Computed values

Calculations on the reaction CH2CH* + O* → C2H2* + OH* on Ru(10-15) with harmonic transition-state theory on r2SCAN+rVV10//rev-vdW-DF2 (remark: the same calculation in rev-vdW-DF2 missed its lab check on barriers) yield a base-10 logarithm of the per-site forward rate constant in s⁻¹ at 200 °C and unit coverages of -1.3, a base-10 logarithm of the per-site forward rate constant in s⁻¹ at 300 °C and unit coverages of 1.2, a base-10 logarithm of the per-site forward rate constant in s⁻¹ at 400 °C and unit coverages of 3.1 and a log10 of the reverse rate constant in s⁻¹ at 300 °C, per site at unit coverages of -1.1.
Calculations on the fragmentation of adsorbed CH$_2$OH into CH$_2$ and OH adspecies on Si-terminated CoSi$_2$(111) with harmonic transition-state theory on optB88-vdW//rev-vdW-DF2 (remark: the same calculation in rev-vdW-DF2 missed its lab check on barriers) yield a log10(k$_1$/s⁻¹), forward step, T = 200 °C of 8.7, a log10(k$_1$/s⁻¹), forward step, T = 300 °C of 9.3, a log10(k$_1$/s⁻¹), forward step, T = 400 °C of 9.7 and a log10 of the reverse rate constant in s⁻¹ at 300 °C, per site at unit coverages of -0.8.